DFT results

| Formula | Case | Functional | Remark | Mean ICOHP per F–Ru bond for added F coordinated to 2 Ru and lying more than 0.6 Å below at least one of them [eV] | Bond order (ICOBI) averaged over the bonds from added F to its Ru neighbours (2 bonded, one or more over 0.6 Å higher than the F) |
|---|---|---|---|---|---|
| Ru(0001) precovered with 1/4 ML O in hcp hollow sites (2×2) after adsorption of 23.8 F atoms per nm² | surface area of 1.01 nm² per cell | r2SCAN+rVV10 | a rebuilt layer, which a real surface needn't reach; from a provisional projection | -2.68 | 0.29 |